{"formula": "amorphous In-Ga-Zn-O (In:Ga:Zn = 1:4:1)", "case": "Ga atom (bonded to 4 O; to 5 O without the defect; 2.58 Å from the defect) at an O vacancy (charge 0; the missing O was bonded to 3 Ga; nearest metals Ga at 1.5 Å, Ga at 1.6 Å, Ga at 2.6 Å, Ga at 3.5 Å and Zn at 3.5 Å)", "xc": "DFT-r2SCAN", "remark": "not checked against measurements; a learned potential made the glass; with the core hole its sign may differ", "initial-state contribution to the Ga 1s binding energy shift from the average over Ga atoms in the defect-free film [eV]": -0.09, "Ga 1s BE shift (initial state only, same atom, defective minus pristine) [eV]": 0.40}
{"formula": "amorphous In-Ga oxide (In:Ga = 1:5)", "case": "Ga atom (bonded to 4 O; 3.63 Å from the defect) (the lower in shift of 2 such) at an O vacancy holding one H (charge -1; as H on metal; the missing O was bonded to 3 Ga; nearest metals Ga at 1.6 Å, Ga at 1.8 Å, Ga at 2.5 Å, Ga at 3.4 Å and Ga at 3.6 Å)", "xc": "DFT-r2SCAN", "remark": "not checked against measurements; a learned potential made the glass; metals trap two of the electrons, and in HSE06 such forms are almost never as stable as charge +1; without the cell's charged background, about 0.2 eV higher per unit of positive charge; with the core hole its sign may differ", "initial-state contribution to the Ga 1s binding energy shift from the average over Ga atoms in the defect-free film [eV]": -0.06, "Ga 1s BE shift (initial state only, same atom, defective minus pristine) [eV]": -0.31}
{"formula": "amorphous ternary oxide containing gallium and zinc in a mole ratio of 1 to 1", "case": "Ga atom (bonded to 4 O; 2.65 Å from the defect) at interstitial H (charge +1; as a hydroxyl; nearest metals Zn at 2.2 Å, Zn at 2.5 Å, Ga at 2.7 Å, Zn at 2.7 Å and Ga at 2.8 Å)", "xc": "DFT-r2SCAN", "remark": "not checked against measurements; a learned potential made the glass; includes a lasting rearrangement of the glass; without the cell's charged background, about 0.2 eV higher per unit of positive charge; with the core hole its sign may differ", "initial-state contribution to the Ga 1s binding energy shift from the average over Ga atoms in the defect-free film [eV]": 0.24, "Ga 1s BE shift (initial state only, same atom, defective minus pristine) [eV]": 0.42}
{"formula": "amorphous ternary oxide containing gallium and zinc in a mole ratio of 1 to 5", "case": "Ga atom (bonded to 4 O; 3.95 Å from the defect) at an O vacancy (charge 0; the missing O was bonded to 1 Ga and 3 Zn; nearest metals Ga at 1.4 Å, Zn at 1.7 Å, Zn at 2.0 Å, Zn at 2.3 Å and Zn at 3.4 Å)", "xc": "DFT-r2SCAN", "remark": "not checked against measurements; a learned potential made the glass; with the core hole its sign may differ", "initial-state contribution to the Ga 1s binding energy shift from the average over Ga atoms in the defect-free film [eV]": 0.11, "Ga 1s BE shift (initial state only, same atom, defective minus pristine) [eV]": 0.19}
{"formula": "amorphous ternary oxide containing gallium and zinc in a mole ratio of 5 to 1", "case": "Ga atom (bonded to 5 O; 3.97 Å from the defect) at interstitial H (charge -1; as a hydroxyl; nearest metals Ga at 2.4 Å, Ga at 2.5 Å, Ga at 2.6 Å, Ga at 3.1 Å and Ga at 3.2 Å)", "xc": "DFT-r2SCAN", "remark": "not checked against measurements; a learned potential made the glass; metals trap two of the electrons; includes a lasting rearrangement of the glass; without the cell's charged background, about 0.2 eV higher per unit of positive charge; with the core hole its sign may differ", "initial-state contribution to the Ga 1s binding energy shift from the average over Ga atoms in the defect-free film [eV]": 0.19, "Ga 1s BE shift (initial state only, same atom, defective minus pristine) [eV]": -0.04}
{"formula": "amorphous Ga-Zn oxide (Ga:Zn = 2:1)", "case": "Ga atom (with a share of the trapped electrons; neighbours O at 1.91, 1.93 and 1.96 Å; nearest metal Zn at 2.37 Å; 2.37 Å from the defect) at an O vacancy holding one H (charge -1; as H on metal; the missing O was bonded to 2 Ga and 1 Zn; nearest metals Zn at 1.8 Å, Ga at 1.8 Å, Ga at 2.4 Å, Ga at 3.0 Å and Ga at 3.2 Å)", "xc": "DFT-r2SCAN", "remark": "not checked against measurements; a learned potential made the glass; it may ionize in a larger cell; metals trap two of the electrons; without the cell's charged background, about 0.2 eV higher per unit of positive charge; with the core hole its sign may differ", "initial-state contribution to the Ga 1s binding energy shift from the average over Ga atoms in the defect-free film [eV]": -0.51, "Ga 1s BE shift (initial state only, same atom, defective minus pristine) [eV]": -0.08}
{"formula": "amorphous Ga2O3", "case": "Ga atom (bonded to 4 O; 3.27 Å from the defect) at an O vacancy holding one H (charge -1; as H on metal; the missing O was bonded to 3 Ga; nearest metals Ga at 1.7 Å, Ga at 1.9 Å, Ga at 2.1 Å, Ga at 3.1 Å and Ga at 3.3 Å)", "xc": "DFT-r2SCAN", "remark": "not checked against measurements; a learned potential made the glass; metals trap two of the electrons; includes a lasting rearrangement of the glass; without the cell's charged background, about 0.2 eV higher per unit of positive charge; with the core hole its sign may differ", "initial-state contribution to the Ga 1s binding energy shift from the average over Ga atoms in the defect-free film [eV]": 0.34, "Ga 1s BE shift (initial state only, same atom, defective minus pristine) [eV]": 0.04}
{"formula": "InGaZnO4 (amorphous, quench rate = 3 K/ps)", "case": "Ga atom (bonded to 4 O; 3.71 Å from the defect) at an O vacancy holding one H (charge +1; as H on metal; the missing O was bonded to 1 In, 1 Ga and 1 Zn; nearest metals Ga at 1.9 Å, Zn at 1.9 Å, In at 2.2 Å, Ga at 3.5 Å and Ga at 3.5 Å)", "xc": "DFT-r2SCAN", "remark": "not checked against measurements; a learned potential made the glass; without the cell's charged background, about 0.2 eV higher per unit of positive charge; with the core hole its sign may differ", "initial-state contribution to the Ga 1s binding energy shift from the average over Ga atoms in the defect-free film [eV]": 0.28, "Ga 1s BE shift (initial state only, same atom, defective minus pristine) [eV]": 0.10}
{"formula": "amorphous In-Ga-Zn-O (In:Ga:Zn = 2:1:2)", "case": "Ga atom (bonded to 4 O; 3.44 Å from the defect) at interstitial H (charge -1; as H on metal; nearest metals Zn at 1.7 Å, Zn at 1.8 Å, In at 3.0 Å, Ga at 3.0 Å and In at 3.2 Å)", "xc": "DFT-r2SCAN", "remark": "not checked against measurements; a learned potential made the glass; usually not the lowest form at this charge; without the cell's charged background, about 0.2 eV higher per unit of positive charge; with the core hole its sign may differ", "initial-state contribution to the Ga 1s binding energy shift from the average over Ga atoms in the defect-free film [eV]": 0.03, "Ga 1s BE shift (initial state only, same atom, defective minus pristine) [eV]": 0.06}
{"formula": "amorphous In-Ga-Zn-O (In:Ga:Zn = 3:2:1)", "case": "Ga atom (bonded to 4 O; 2.36 Å from the defect) at interstitial H (charge +1; as a hydroxyl; nearest metals Ga at 2.4 Å, Ga at 2.6 Å, Ga at 2.6 Å, In at 2.6 Å and In at 2.9 Å)", "xc": "DFT-r2SCAN", "remark": "not checked against measurements; a learned potential made the glass; without the cell's charged background, about 0.2 eV higher per unit of positive charge; with the core hole its sign may differ", "initial-state contribution to the Ga 1s binding energy shift from the average over Ga atoms in the defect-free film [eV]": 0.30, "Ga 1s BE shift (initial state only, same atom, defective minus pristine) [eV]": 0.09}
{"formula": "amorphous ternary oxide containing indium and gallium in a mole ratio of 2 to 1", "case": "Ga atom (bonded to 6 O; to 5 O without the defect; 2.41 Å from the defect) at interstitial H (charge +1; as a hydroxyl; nearest metals Ga at 2.4 Å, In at 2.6 Å, Ga at 2.9 Å, In at 2.9 Å and In at 3.1 Å)", "xc": "DFT-r2SCAN", "remark": "not checked against measurements; a learned potential made the glass; without the cell's charged background, about 0.2 eV higher per unit of positive charge; with the core hole its sign may differ", "initial-state contribution to the Ga 1s binding energy shift from the average over Ga atoms in the defect-free film [eV]": 0.16, "Ga 1s BE shift (initial state only, same atom, defective minus pristine) [eV]": 0.26}
{"formula": "amorphous ternary oxide containing indium and gallium in a mole ratio of 1 to 1", "case": "Ga atom (bonded to 4 O; to 5 O without the defect; 2.42 Å from the defect) at an O vacancy holding two H (charge 0; as two H on metals; the missing O was bonded to 3 Ga; nearest metals Ga at 1.6 Å, Ga at 2.1 Å, Ga at 2.4 Å, In at 3.3 Å and Ga at 3.4 Å)", "xc": "DFT-r2SCAN", "remark": "not checked against measurements; a learned potential made the glass; includes a lasting rearrangement of the glass; with the core hole its sign may differ", "initial-state contribution to the Ga 1s binding energy shift from the average over Ga atoms in the defect-free film [eV]": 0.20, "Ga 1s BE shift (initial state only, same atom, defective minus pristine) [eV]": 0.22}